When a sheet of ordered InTe0.5Se0.5 (space group P-3m1, #164) (2-layer) is calculated with rev-vdW-DF2, the hole effective mass (harmonic mean over directions) is 1.293 m_0. We ran r2SCAN+D3(BJ) on a sheet of LaH2I (space group P-3m1) (2 layers) and found that its hole effective mass (harmonic mean over directions) is 2.202 m_0. When ordered ZrPtSn0.25Ge0.25Si0.5 (space group Pm, #6) is calculated with r2SCAN meta-GGA, the hole effective mass (harmonic mean over directions) is 0.439 m_0, the isotropic shear modulus μ (Hill approximation) is 68.73 GPa, the VRH-averaged elastic modulus E is 180.0 GPa, the Zr2Pt2GeSi–Zr2Pt2SnSi mixing energy (R3m endmembers as reference) is 5.526 meV/atom, the isotropic Poisson ratio (VRH) is 0.310 and the longitudinal acoustic velocity (polycrystalline average) is 5.060 km/s. We ran r2SCAN meta-GGA on SrLiAgO2 (space group P-4m2, #115) and found that its hole effective mass (harmonic mean over directions) is 0.899 m_0. When GeGa2Te4 (space group I-4, #82) is calculated with HSE06 hybrid DFT, the hole effective mass (harmonic mean over directions) is 0.408 m_0. We ran r2SCAN+D3(BJ) on BaTiS4 (space group C2/c, #15) (remark: doubtful) and found that its hole effective mass (harmonic mean over directions) is 1.120 m_0. When Bi2S2Te (space group R-3m) is calculated with DFT-LDA (remark: doubtful), the hole effective mass (harmonic mean over directions) is 2.084 m_0. When ordered Si0.5Ge0.5SSe (space group P21, #4) is calculated with GLLB-SC (remark: doubtful), the hole effective mass (harmonic mean over directions) is 2.038 m_0. We ran r2SCAN meta-GGA on ordered RaI0.5Br3.5 (space group P1, #1) (remark: doubtful) and found that its hole effective mass (harmonic mean over directions) is 1.622 m_0. We ran HSE06 hybrid DFT on ZnSiP2 (space group C2, #5) and found that its hole effective mass (harmonic mean over directions) is 0.299 m_0, its isotropic shear modulus μ (Hill approximation) is 57.28 GPa, its VRH-averaged elastic modulus E is 142.6 GPa, its isotropic Poisson ratio (VRH) is 0.244, its longitudinal acoustic velocity (polycrystalline average) is 7.068 km/s and its S-wave velocity of the polycrystalline material is 4.111 km/s. Measurements on ZnSiP2 (I-42d) find a hole mass of 0.4 m_e (300 K, Hall effect). When NaLiRaSnSe4 (space group I-4, #82) is calculated with HSE06 hybrid DFT, the hole effective mass (harmonic mean over directions) is 1.098 m_0 and the Li2RaSnSe4–Na2RaSnSe4 mixing energy (I-42m endmembers as reference) is -8.662 meV/atom. When lanarkite (Pb2SO5) is calculated with AK13 (remark: doubtful), the hole effective mass (harmonic mean over directions) is 2.262 m_0. We ran rVV10 on ordered WSe0.5Te1.5 (space group Cm, #8) (remark: doubtful) and found that its hole effective mass (harmonic mean over directions) is 1.238 m_0. When a sheet of KPb2C2O6F (space group P63/mmc, #194) (2-layer) is calculated with r2SCAN+rVV10, the hole effective mass (harmonic mean over directions) is 1.916 m_0. We ran GAM on Pb2Cd2S3Te (space group Cm) and found that its hole effective mass (harmonic mean over directions) is 0.572 m_0. We ran MS1 on LaLu3Al4O12 (space group Im-3m, #229) and found that its hole effective mass (harmonic mean over directions) is 0.765 m_0. When SrAu2SnSe4 (space group I222, #23) is calculated with r2SCAN meta-GGA, the hole effective mass (harmonic mean over directions) is 0.701 m_0, the isotropic shear modulus μ (Hill approximation) is 7.01 GPa, the VRH-averaged elastic modulus E is 19.25 GPa, the isotropic Poisson ratio (VRH) is 0.373 and the longitudinal acoustic velocity (polycrystalline average) is 2.286 km/s. We ran rVV10 on a sheet of ZrS2 (space group R-3m, #166) (5-layer) and found that its hole effective mass (harmonic mean over directions) is 2.563 m_0. When NaMg2AlSe4 (space group I-42m, #121) is calculated with DFT-LDA (remark: doubtful), the hole effective mass (harmonic mean over directions) is 0.507 m_0. When chalcopyrite AgGaSe2 is calculated with r2SCAN meta-GGA, the hole effective mass (harmonic mean over directions) is 0.248 m_0. We ran r2SCAN meta-GGA on BeZnS2 (space group Pmc21) and found that its hole effective mass (harmonic mean over directions) is 0.603 m_0. We ran r2SCAN meta-GGA on ordered In0.4Ga0.4Al0.2Sb (space group I-4m2, #119) and found that its hole effective mass (harmonic mean over directions) is 0.072 m_0. We ran DFT (PBEsol) on LiBaInCl6 (space group P312, #149) (remark: doubtful) and found that its hole effective mass (harmonic mean over directions) is 3.240 m_0. We ran DFT (PBEsol) on ordered NaSbSe1.5S0.5 (space group Pm, #6) (remark: doubtful) and found that its hole effective mass (harmonic mean over directions) is 0.842 m_0.